Simulation summary

| Formula | Symmetry | Case | Functional | Result |
|---|---|---|---|---|
| monoclinic Sr2CaNbO6 | P21/c | neutral oxygen-site vacancy (site 1 of 3), 40-atom cell | r2SCAN+rVV10 | electronic density of states near the Fermi level (within about 0.4 eV) 0.731 states/eV per atom |
| orthorhombic ordered Sn0.2Si0.8 | Imma | - | HSE06 | calculated widest band gap in the vicinity of the Fermi level 0.572 eV; calculated HOMO-LUMO gap 0.572 eV |
| tetragonal ordered Sn0.6Ge0.4 | I-4m2 | neutral tin-site vacancy (site 1 of 3), 30-atom cell, Sn-rich | r2SCAN | formation enthalpy 2.2 eV |
| RuPdGa2 | P4/mmm | - | r2SCAN | average volume per atom 14 Å³/atom |
| monoclinic KH3O2 | P21/c | neutral oxygen-site vacancy (6-fold site), 24-atom cell | PBEsol | calculated widest band gap in the vicinity of the Fermi level 4.663 eV; calculated HOMO-LUMO gap 4.663 eV |
| rhombohedral KNa2Au3As2 | R-3m | - | DD-r2SCANH | calculated widest band gap in the vicinity of the Fermi level 0.652 eV; calculated HOMO-LUMO gap 0.652 eV |
| hexagonal LaPt3Al2 | P6/mmm | tin dopant on an aluminum site, 1 in 12 | r2SCAN | substitutional energy 1.5 eV |
| trigonal YCu2As2 | P-3m1 | - | N12 | calculated E_gap 0.0 eV |
| Y2PtAl | P4/mmm | (110) surface, 10.0 Å film | r2SCAN | ⟨d_NN⟩ 2.940 angstrom; slab thickness between the outermost nuclei 7.671 angstrom; shortest nearest-neighbor distance 2.818 angstrom |
| trigonal NiSe2 | P-3m1 | 2D form, 3 layers | HSE06+D3(BJ) | calculated E_gap 0.0 eV |
| orthorhombic La2Ru2Al | Immm | (1 0 0) facet, 4.0 Å film | rev-vdW-DF2 | electronic density of states near the Fermi level (within about 0.2 eV) 0.881 states/eV per atom |
| cubic CoAgAl2 | Fm-3m | neutral silver-site vacancy, 32-atom cell | PBEsol | electronic density of states near the Fermi level (within about 0.4 eV) 0.570 states/eV per atom; spin polarisation in the vicinity of the Fermi level -0.97 %; maximum spin magnetic moment on a single atom 0.057 μB |